DFT results

Task: estimate the DFT (PBEsol) result for GdCo5 in P6/mmm (remark: not the ground state).
Answer: E$_f$ -0.06 eV atom⁻¹

Task: estimate the BEEF-vdW result for Co2 Ga1 Sc3 in No. 123 (spins alternating (110) planes).
Answer: calculated bandgap energy 0.00 eV

Q: What does optB88-vdW give for Mo1 Ni3 in No. 47?
A: The E$_f$ is -0.03 eV atom⁻¹.

Q: What does r2SCAN meta-GGA give for AgCu in R-3m (-1.5% uniaxial strain along [0001])?
A: The electronic density of states near the Fermi level (within about 0.2 eV) is 0.273 states/eV per atom, the average v$_F$ is 12.80 10⁵ m/s, the ΔE vs. the undeformed cell is 1.744 meV/atom and the σ$_{uniaxial}$ (tensile > 0) is -2.452 GPa.